Na3PoS2 (Ibam)
functional: r2SCAN+rVV10
occupation n_6p per Po atom: 3.9
centroid of the occupied Po 6p PDOS (EF = 0): -2.24 eV
occupation n_3p per S atom: 5.1
centroid of the occupied S 3p PDOS (EF = 0): -1.50 eV

C13H14Cl2CoN2 (Imm2)
functional: r2SCAN+rVV10
occupation n_2p per C atom: 2.8
normalized first moment of the occupied C 2p projected density of states about the VBM: -4.92 eV
occupation n_3p per Cl atom: 5.6
normalized first moment of the occupied Cl 3p projected density of states about the VBM: -2.56 eV

Zn2TlCsCl6 (C2/c)
functional: r2SCAN+rVV10
normalized first moment of the occupied Zn 3d projected density of states about the VBM: -5.61 eV
occupation n_3p per Cl atom: 5.7
normalized first moment of the occupied Cl 3p projected density of states about the VBM: -2.02 eV

Al5Ir6Hf (Immm)
functional: r2SCAN meta-GGA
N(EF) including spin-orbit coupling: 0.25 per eV per atom
cohesive energy Ec including the spin-orbit interaction: 6.18 eV atom⁻¹

PuPaN2Se (I4mm)
functional: HSE06 hybrid DFT
computed minimum vertical gap between the valence and conduction bands: 1.73 eV

InSc2Y (I-4m2)
functional: r2SCAN meta-GGA
reflectivity at 450 nm: 47 %
reflectivity at 550 nm: 53 %
reflectivity at 633 nm: 57 %
reflectivity at 650 nm: 57 %

MoZrO4 (I41/amd)
functional: r2SCAN+U shifted to the HSE06 gap
n(0): 2.43
electronic part of the relative permittivity (εel): 5.92
n at 589 nm: 2.52
optical anisotropy Δn in the long-wavelength limit: 0.014
double refraction for 589 nm light: 0.019
constringence: 22

Mo2Br8Cl (C2/m)
functional: r2SCAN+U+rVV10
b-axis electron effective mass: 5.1 m₀
electron effective mass along the a axis: 28 m₀

AgCaGe2O6 (C2/c)
functional: HSE06 hybrid DFT
largest sphere-integrated Ag moment magnitude: 0.47 μ_B
largest sphere-integrated O moment magnitude: 0.12 μ_B

Ag2Mg3Sr3 (Pnma)
functional: r2SCAN meta-GGA
DOS at the Fermi level: 0.68 per eV per atom

half-Heusler PtHoSb
functional: r2SCAN meta-GGA
occupation n_5p per Sb atom: 3.6
normalized first moment of the occupied Sb 5p projected density of states about the VBM: -3.56 eV

V2F7 (C2/c)
functional: HSE06 hybrid DFT
largest sphere-integrated V moment magnitude: 1.54 μ_B